Calculated properties

According to LDA, the (11$\bar{2}$0) facet of NiSeTe (P3m1, no. 156) (slab thickness = 7.4 Å) has a surface energy γ of 0.89 J/m².